DFT results

Crystal	Case	Functional	Remark	Binding energy, positive = bound, referenced to 2 separate F interstitial atoms 5.1 Å into the amorphous InGaZnO4, at EF = EV(a-InGaZnO4) [eV]	Energy gained by binding 2 separate interstitial F atoms from 5.1 Å into a-InGaZnO4 (positive if bound), EF at the middle of the a-InGaZnO4 band gap [eV]
defect complex V_O + 2 F near the heterointerface of an amorphous SiO2 film on amorphous InGaZnO4	3.1 Å into the a-InGaZnO4 from interface 2	DFT-r2SCAN	one site in one model; a lower structure may be missing; not checked against measurements	0.89	2.96